- intermetallic NbWMo₂ [P4/mmm, No. 123], neutral Hᵢ center, 32-atom cell, chemical potentials of the pure elements: DFT-PBEsol defect formation energy 0.20 eV
- potassium manganese bromide K₄MnBr₆ [R3̄c, No. 167], neutral v_Mn center, 44-atom cell, chemical potentials of the pure elements: DFT-HSE06 defect formation energy 5.24 eV
- Hf6TiC5N2 [Cm], neutral Hf vacancy (site 1 of 6), 42-atom cell, from the pure elements: r²SCAN+rVV10 (remark: doubtful: it includes the strain energy of another functional's geometry) defect formation energy 7.98 eV
- WMo₃Se₇Te [Pm, No. 6], neutral Hᵢ center, 24-atom cell, chemical potentials of the pure elements: HSE06+D3(BJ) (remark: doubtful: it includes the strain energy of another functional's geometry) defect formation energy 1.12 eV
- La₃SbO₇ [Cmcm, No. 63], neutral Oᵢ center, 44-atom cell, chemical potentials of the pure elements: DFT-r2SCAN defect formation energy 1.03 eV
- intermetallic CePdGa₆ [P4/mmm, No. 123], neutral Ce_Ga center (next to 5 Ga), 32-atom cell, chemical potentials of the pure elements: DFT-PBEsol defect formation energy 1.73 eV
- potassium cadmium bromide K₄CdBr₆ [R3̄c, No. 167], neutral Cuᵢ center, 44-atom cell, chemical potentials of the pure elements: DFT (LDA) (remark: doubtful: it includes the strain energy of another functional's geometry) defect formation energy 2.86 eV
- tantalum molybdenum carbide Ta₃MoC₂ [P3m1, No. 156], neutral Cᵢ center, 24-atom cell, chemical potentials of the pure elements: AM05 (remark: doubtful: it includes the strain energy of another functional's geometry) defect formation energy -0.24 eV
- Cd₃Ga₂GeO₈ [Cm, No. 8], neutral Ga_Cd center (site 1 of 3), 28-atom cell, chemical potentials of the pure elements: DFT-r2SCAN defect formation energy -1.75 eV
- W2Ir9Pt [P4/mmm], neutral W vacancy, 48-atom cell, from the pure elements: PET-MAD-S 1.6 (machine-learned potential) defect formation energy 3.26 eV
- NaSr₄B₃N₆ [Im3̄m, No. 229], neutral v_N center, 28-atom cell, chemical potentials of the pure elements: DFT-r2SCAN defect formation energy 4.25 eV
- ordered W₀.₇₅Mo₀.₂₅Ru₃ [Pmm2, No. 25], neutral Bᵢ center, 32-atom cell, chemical potentials of the pure elements: DFT-PBEsol defect formation energy 0.03 eV
- FeMn2S4 [Cm], neutral S vacancy (site 3 of 3), 28-atom cell, from the pure elements: DFT-PBEsol defect formation energy 2.69 eV
- strontium calcium palladium antimonide Sr₂CaPd₃Sb₄ [P4̄m2, No. 115], neutral Pd_Sb center (site 2 of 3), 30-atom cell, chemical potentials of the pure elements: DFT (LDA) (remark: doubtful: it includes the strain energy of another functional's geometry) defect formation energy 0.90 eV
- magnesium cadmium oxide Mg₂CdO₃ [Cc, No. 9], neutral v_O center (site 1 of 3), 36-atom cell, chemical potentials of the pure elements: SevenNet-l3i5 (machine-learned potential) defect formation energy 3.90 eV
- potassium silver ruthenium fluoride KAgRuF₆ [P312, No. 149], neutral Hᵢ center, 27-atom cell, chemical potentials of the pure elements: DFT-r2SCAN defect formation energy -0.10 eV
- yttrium germanide Y₅Ge₃ [Fmmm, No. 69], neutral Cᵢ center, Y-rich environment, 32 atoms per supercell: DFT-r2SCAN defect formation energy 0.29 eV
- silver titanium fluoride Ag₃TiF₇ [R3m, No. 160], neutral Hᵢ center, 33-atom cell, chemical potentials of the pure elements: DFT-HSE06 (remark: doubtful: it includes the strain energy of another functional's geometry) defect formation energy 0.93 eV
- intermetallic NbPt₁₂Al₃ [P4/mmm, No. 123], neutral Pt_Al center (site 2 of 2), 32-atom cell, chemical potentials of the pure elements: DFT-r2SCAN (remark: doubtful) defect formation energy 3.10 eV
- intermetallic LaPdAgSn₂ [P4/nmm, No. 129], neutral v_Sn center (4-fold site), 30-atom cell, chemical potentials of the pure elements: PET-OMat-S (machine-learned potential) defect formation energy 1.80 eV
- cesium rubidium potassium chloride CsRbK₂Cl₄ [P2/m, No. 10], neutral v_Rb center, 32-atom cell, chemical potentials of the pure elements: DFT-r2SCAN defect formation energy 5.64 eV
- SbS [P3̄m1, No. 164], neutral S_Sb center (site 3 of 3), S-rich environment, 36 atoms per supercell: rev-vdW-DF2 defect formation energy -0.87 eV
- Al₄TiGeO₁₀ [Amm2, No. 38], neutral v_O center (next to 3 Al and 1 Ti), 48-atom cell, chemical potentials of the pure elements: DFT-HSE06 defect formation energy 6.62 eV
- barium magnesium bismuth oxide Ba₂MgBiO₆ [Fm3̄m, No. 225], neutral v_Ba center, 30-atom cell, chemical potentials of the pure elements: DFT-r2SCAN defect formation energy 10.58 eV
- rubidium magnesium zinc fluoride Rb₂MgZnF₆ [P4/mmm, No. 123], neutral v_Rb center, 30-atom cell, chemical potentials of the pure elements: PET-OMat-S (machine-learned potential) defect formation energy 5.71 eV
- yttrium gold silicide YAuSi [P6₃/mmc, No. 194], neutral Au_Si center, 24-atom cell, chemical potentials of the pure elements: DFT-r2SCAN defect formation energy 0.82 eV
- Sn₂Si₂Ge₃ [P1, No. 1], neutral v_Ge center (site 5 of 6), 42-atom cell, chemical potentials of the pure elements: SCAN+rVV10 (remark: doubtful: it includes the strain energy of another functional's geometry) defect formation energy 2.83 eV
- Zr5In3 [P63/mcm], neutral In-on-Zr antisite (8-fold site), 32-atom cell, Zr-rich: rMS-RPBEl (remark: doubtful: it includes the strain energy of another functional's geometry) defect formation energy 1.48 eV
- intermetallic Ba₂Pt₃PdZn₄ [P4̄m2, No. 115], neutral Zn_Pt center (4-fold site), 30-atom cell, chemical potentials of the pure elements: vdW-DF-cx (remark: doubtful: it includes the strain energy of another functional's geometry) defect formation energy 1.05 eV
- calcium iron boride CaFeB [P4/nmm, No. 129], neutral Caᵢ center, 24-atom cell, chemical potentials of the pure elements: DFT-r2SCAN defect formation energy 3.13 eV
- ordered Cd₀.₄Zn₀.₆Te [R3m, No. 160], neutral Cd_Te center (site 3 of 5), 40-atom cell, chemical potentials of the pure elements: DFT-r2SCAN defect formation energy 3.22 eV
- Zr₄C₂SiSn [P6̄m2, No. 187], neutral Si_C center, 32-atom cell, chemical potentials of the pure elements: DFT (LDA) (remark: doubtful: it includes the strain energy of another functional's geometry) defect formation energy 2.02 eV